Crystal  Space group  System  Method  Remark  ΔE_sub [eV]
Mn2IrN  P-6m2  Co substituting for Mn, 1 in 18  DFT-r2SCAN  -  0.68
NbRhAs2  Pnma  Au_Rh center, 1-in-8 replacement  r2SCAN+rVV10  -  1.31
HgInCl  I4/mmm  Cd_In center, 1-in-10 replacement  r2SCAN+SOC  doubtful: it includes the strain energy of another functional's geometry  0.49
Cu2AlBS4  I-4  Sn_Al center, 1-in-4 replacement  r2SCAN+D3(BJ)-ATM  -  3.44
Ti2Ir2Co2ZnIn  P-4m2  Sn_In center, 1-in-4 replacement  PET-OMat-S (machine-learned potential)  -  -0.32
chalcopyrite ZnSnAs2  -  Zr_Sn center, 1-in-8 replacement  DFT (LDA)  doubtful: it includes the strain energy of another functional's geometry  -0.31
ScCuGa2  Cmcm  Ag substituting for Cu, 1 in 8  DFT-r2SCAN  -  0.53
Sr3Al2Ge4  C2/m  Tl_Al center, 1-in-6 replacement  DFT-HSE06  doubtful: it includes the strain energy of another functional's geometry  1.01
Ca2IrAgC  P4/mmm  Pb substituting for Ag, 1 in 6  DFT-HSE06  -  -0.36
Zn2SSe  Pm  N_Se center (site 2 of 4), 1-in-8 replacement  AM05  doubtful: it includes the strain energy of another functional's geometry  2.43
Ti4C3N  Pm-3m  S_N center, 1-in-4 replacement  MACE-MPA-0 (machine-learned potential)  -  1.53
Y2FeIr4P3  P-4m2  Cr substituting for Fe, 1 in 4  r2SCAN+rVV10  doubtful: it includes the strain energy of another functional's geometry  0.59
CuHg2GaTe4  I-4  Zn_Cu center, 1-in-5 replacement  r2SCAN+D3(BJ)+SOC  doubtful: it includes the strain energy of another functional's geometry  -0.12
MgHfBi  I4/mmm  Ti_Hf center, 1-in-10 replacement  DFT (LDA)  doubtful: it includes the strain energy of another functional's geometry  0.09
Sn3Ge7Si2  Cm  As_Ge center (site 3 of 7), 1-in-21 replacement  optB88-vdW  doubtful: it includes the strain energy of another functional's geometry  0.34
NiAs-type TiS  -  Pt_Ti center, 1-in-18 replacement  PET-OMat-S (machine-learned potential)  -  3.50
Cu2ZnSnS4  I-42m  Pb_Zn center, 1-in-4 replacement  MACE-MPA-0 (machine-learned potential)  -  1.57
Nb2AlC MAX phase  P6_3/mmc  Sr_Nb center, 1-in-16 replacement  DFT-PBEsol  -  3.83
Y3FeAl3Si2  P-62m  Ga_Si center, 1-in-6 replacement  DFT-r2SCAN  -  0.40
Cu2HgIn2S5  P1  Zn substituting for In (site 1 of 2), 1 in 8  DFT-r2SCAN  -  0.05
YMnPt6  P4/mmm  Cu_Pt center (next to 4 Mn and 8 Pt), 1-in-24 replacement  r2SCAN+rVV10  doubtful: it includes the strain energy of another functional's geometry  0.23
SrHOCl  P6_3mc  I_Cl center, 1-in-8 replacement  DFT (LDA)  doubtful: it includes the strain energy of another functional's geometry  1.23
Ta4AuSiC2  P-6m2  Cd_Au center, 1-in-4 replacement  OFR2  doubtful: it includes the strain energy of another functional's geometry  0.56
MoP2  Cmc2_1  Ru_Mo center, 1-in-12 replacement  PET-OMAD-S (machine-learned potential)  -  0.85